First-principles data

Calculations on an interstitial N2 molecule in a-InGaZnO of composition In:Ga:Zn = 3:2:1 (cavity-adjacent position occupied in the 0 charge state by molecular N2, both N atoms uncoordinated by metal, εF at the CBM, chemical potential taken from N2 gas) with HISS (remark: a learned potential made the glass; not checked against measurements; without dispersion; one site in one model) yield a formation energy (charge 0) of 1.19 eV.
Calculations on a pair of neutral S and Br atoms in vacuum (lowest state found, E(AB) − E(A) − E(B)) with scalar-relativistic PBE0 (remark: not checked against measurements) yield an interaction energy (0.5 Å apart) of 1122.2 eV, an interaction energy (0.6 Å apart) of 622.9 eV, an interaction energy (0.7 Å apart) of 372.8 eV, an interaction energy (0.8 Å apart) of 239.0 eV, an interaction energy (0.9 Å apart) of 158.6 eV and an interaction energy (1 Å apart) of 105.5 eV.
With HSE06, we obtain for L12 Ni3Ge [Pm-3m, no. 221] (r2SCAN-relaxed structure) a ballistic conductance per area (across the (001) plane) of 0.206 ×10¹⁵ S/m², a ballistic conductance per area (across the (110) plane) of 0.217 ×10¹⁵ S/m² and a ballistic conductance per area (across the (111) plane) of 0.215 ×10¹⁵ S/m².
With HSE06-D3(BJ)//r2SCAN+rVV10, we obtain for the reaction O-In(NMe2)2* + H2O → O-In(NMe2)(OH)* + HNMe2 (co-reactant's ligand exchange; following O-H* + In(NMe2)3 → O-In(NMe2)2* + HNMe2; the grafted In is bonded to one O and one OH of the surface) on amorphous InGaZnO4 surface with an OH density of 6.9 nm⁻² (1.16 nm² slab cell) (remark: not checked against measurements; one patch of a glass that a learned potential made) an adsorption energy before reaction (negative if bound) of -0.67 eV, a reaction energy (from the separated reactants to the separated products) of 0.01 eV, a reaction energy (from the separated reactants to the separated products, at the best site found) of -0.23 eV, a reaction energy (from the separated reactants to the adsorbed products, before desorption) of -1.37 eV and a desorption energy of the gaseous product of 1.37 eV.
With rev-vdW-DF2, we obtain for the reaction SiH3Cl* → SiH3* + Cl* on Si-terminated tetragonal MoSi2(112) precovered with 16.9 Si per nm² (1.24 nm² cell) (remark: not checked against measurements; the surface itself rearranges; the layer rearranges into a lower form than its reference; the layer has a lower arrangement that the search missed) a reaction energy (each species adsorbed separately) of -1.36 eV.
With PBE0-D3(BJ)//ωB97X-D3(BJ), we obtain for the gas-phase dissociative electron attachment e⁻ + AlMeBr2 → AlMeBr⁻ + Br (remark: not checked against measurements) a thermochemical threshold energy at 0 K of 2.75 eV.
Calculations on Ni(CO)2* → Ni(CO)* + CO* on Ni(111) with RPBE//rev-vdW-DF2 yield an activation barrier from the adsorbed reactant of 0.18 eV.
Calculations on grain-boundary diffusion of Ti along the (10-11)[1-210] symmetric tilt boundary of hcp Ru with PBEsol (remark: the same calculation in r2SCAN missed its lab check) yield an activation energy including any defect formation (along [1-210]) of 3.96 eV, an activation energy including any defect formation (along [10-1-2]) of 4.69 eV, an activation energy in the easiest direction minus the bulk's of -1.37 eV and an activation energy in the easiest direction minus the bulk's, plus the segregation energy of -1.64 eV.
With r2SCAN+rVV10, we obtain for a surface Mo atom (bonded to H, O and 10 Mo, and to C of the adsorbate; 1.2 Å below the adsorbate-free surface's top heavy atom) beside reacted InMe3 (split into CH3In (on Mo) and 2 × CH3 (on Mo)) on p(2×1)-O/Mo(110) (0.5 ML, threefold hollow) (adsorbate coverage of 0.89 per nm²) (remark: other products may be lower) a bond length Mo-H of 2.09 Å, a bond length Mo-O of 2.10 Å, a shortest bond length Mo-Mo of 2.63 Å, a longest bond length Mo-Mo of 3.20 Å and a bond length Mo-C (to the adsorbate) of 2.50 Å.
Calculations on Heusler LuPd2Sn (r2SCAN-relaxed structure) with LAK yield a product ρλ of resistivity and mean free path (constant mean free path) of 13.8 ×10⁻¹⁶ Ω m².
Calculations on the transition state for inward diffusion of C at CoSi(100) with mixed Co/Si termination (1.3 C/nm², most stable subsurface site at depth ≤ 2.15 Å ↔ most stable site at depth 2.15–4.3 Å) with rev-vdW-DF2 yield a largest displacement of a host atom of 0.60 Å and a strain energy of the host lattice of 1.57 eV.
With r2SCAN on HSE06 geometries, we obtain for P on Si's site in HfSiO4 [I41/amd] (charge -2, spin 1/2, about C1 symmetry, nucleus: Hf with 8 O at 2.03 to 2.29 Å, 3.47 Å from the atom with the most spin) (remark: this charge is never the stable one) a net spin on the atom (in its Voronoi cell) of 0.005 electrons.
Calculations on one added water molecule (whole or as two hydroxyls) in amorphous In-Zn oxide (In:Zn = 1:5) (at a site beside a void where it rests at charge 0 as two hydroxyls, with O bonded to Zn at 2.05 Å, Zn at 2.06 Å, Zn at 2.21 Å, and O bonded to Zn at 1.95 Å, Zn at 2.01 Å, Zn at 2.05 Å) with HSE06 (remark: a learned potential made the glass; not checked against measurements, and a related check on crystals missed; one site in one model; includes a lasting rearrangement of the glass) yield an energy as two hydroxyls less that as the whole molecule of -0.74 eV.
Calculations on the reaction SiN(C(CH3)(NCH3))(CH3)* → Me-amd* + Si* on Si-terminated NiSi2(111) (Me-amd: N,N'-dimethylacetamidinate) with RPBE//rev-vdW-DF2 yield an activation barrier from the adsorbed reactant of 0.68 eV.
Calculations on rutile TiO2 with 1 Zr for Ti in 8 formula units ((110) film at -2% biaxial strain, space group Imm2, the ideal rutile cell's axes a ≤ b) with PBEsol (remark: the same calculation in r2SCAN+rVV10 missed its lab check; for one orientation of the dopants; r2SCAN+rVV10 missed a lab check of how strain shifts anatase's soft mode; undoped rutile TiO2 comes out much too soft) yield a soft-mode frequency along a of 74 cm-1, a soft-mode frequency along b of 74 cm-1, a soft-mode frequency along c of 189 cm-1, a soft-mode share of the ionic permittivity along a of 0.11, a soft-mode share of the ionic permittivity along b of 0.11 and a soft-mode share of the ionic permittivity along c of 0.92.
Calculations on an ordered monolayer of the thiol C18H38S (R-SH → RS* + H*, R = octadecyl, H* on a surface anion) on clean monoclinic WO3(001) (molecular coverage 1.84 nm⁻², 1 per periodic cell) with rev-vdW-DF2 (remark: protons moved, so the layer isn't quite the equation's product) yield a number of gauche bonds in the tails of 0 per cell, a mean number of bonds to the surface of 1 per molecule and a bond length from the molecule's S to the surface's W of 2.82 Å.